Calculated properties

According to r2SCAN+rVV10, a vacuum-separated Hf0.5Zr0.5O2 (001) slab containing 6 cation planes and constructed from the antipolar orthorhombic structure (space group Pbca) (indexed on a 10.0 × 5.2 × 5.1 Å cell, Hf and Zr in alternate planes, bare, doped with 1 Ge for Hf per 53 Å² cell, dopants in the outermost cation layer) (remark: this method missed its lab check) has a segregation energy per Ge atom from the film center, negative if favored of -1.209 eV per Ge.